Calculated properties

Crystal & Symmetry & Case & Theory & Conduction band minimum below the vacuum level [eV] \\
\hline
Na$_4$CdAs$_2$ & R$\bar{3}$m, no. 166 & (11$\bar{2}$0) surface plane, 7.7 Å film & hybrid DFT (HSE06) & 3.14 \\